Calculations on WTaTe$_4$ (P$\bar{3}$m1) with PW91 yield a density of electronic states g(E) within roughly 0.4 eV on either side of the Fermi level of 0.429 states/eV per atom. Calculations on Ag$_2$InGaS$_4$ (I$\bar{4}$) (+5.4% shear deformation between [001] and [100]) with mBJ yield a calculated min. direct gap of 1.693 eV.